Calculated properties

Task: estimate the r2SCAN meta-GGA result for an In atom (with a share of the trapped electrons; neighbours O at 2.10, 2.11, 2.17 and 2.18 Å; nearest metal In at 2.86 Å; 2.38 Å from the defect) at an O vacancy holding one H (charge -1; as H on metal; the missing O was bonded to 2 In and 1 Ga; nearest metals In at 1.8 Å, Ga at 2.1 Å, In at 2.4 Å, In at 3.5 Å and Ga at 3.5 Å) in a-InGaZnO<sub>4</sub> cooled at a rate of 270 × 10¹² K/s (remark: a learned potential made the glass; it may ionize in a larger cell; metals trap two of the electrons, and in HSE06 such forms are almost never as stable as charge +1).
Answer: change in s-orbital occupation in the atomic sphere relative to the same atom in the defect-free structure 0.07